Calculated properties

formula  symmetry  theory  remark  E_mix (ref. Ba6HfO8 and Pb6HfO8, both Fm-3m) [meV/atom]
Ba4Pb2HfO8  I4/mmm  r2SCAN  doubtful: the cell and its end members may not have kept one structure  -17.14